Q: What does r2SCAN+rVV10 give for the reaction HfCp(NMe2)3 → Hf(C5H5)(NMe2)2* + NMe2* (HfCp(NMe2)3 = (cyclopentadienyl)tris(dimethylamido)hafnium) at a full inhibitor layer of thiophene (bound by thiophene → C4H4S*; 2.5 per nm²) on pristine Ru(0001) (1.57 nm² cell)?
A: The reacting Hf-N distance at the transition state is 3.35 Å and the reacting N-Ru distance at the transition state is 2.18 Å.